[r2SCAN on HSE06 geometries] sinoite (Si2N2O), Co at the Si position, charge +1, spin 3, about C1 symmetry, nucleus: Co with 1 O at 1.74 Å and 3 N at 1.80 to 1.91 Å, part of the defect and with the most spin (remark: transition-metal guests' couplings missed their lab check; the orbital term is left out, and may be large; in a test radical the isotropic part was over 25% off the all-electron value): isotropic hyperfine coupling constant of ⁵⁹Co = -88.5 MHz, ⁵⁹Co anisotropic HFCC T (A_∥ = a_iso + 2T) = 8.53 MHz